DFT results

At the DFT-PBEsol level, AgIn2BiSe2 [I-4m2] shows a lowest optical phonon frequency at Γ (imaginary shown as negative) of 20.05 1/cm.

At the DFT-PBEsol level, cubic ScPdNiGa [F-43m, #216] shows a lowest optical phonon frequency at Γ (imaginary shown as negative) of 110.7 1/cm.

According to PET-OMAD-S+D3(BJ) (machine-learned potential), monoclinic AgSbS16F6 [C2/c, #15] (0.5 GPa) has a lowest optical phonon frequency at Γ (imaginary shown as negative) of -27.35 1/cm.

According to DFT-PBEsol, rhombohedral HfNb2WC4 [R3m, #160] has a lowest optical phonon frequency at Γ (imaginary shown as negative) of 86.57 1/cm.